the gas-phase dissociation GeCl(OH) → GeCl + OH / PBE0-D3(BJ)//ωB97X-D3(BJ) (remark: not checked against measurements) / bond cleavage energy at 0 K 4.33 eV
cleavage of the SnFI2–I bond in gas-phase SnFI3 / CCSD(T)//ωB97X-D3(BJ) (remark: not checked against measurements) / bond cleavage energy at 0 K 2.32 eV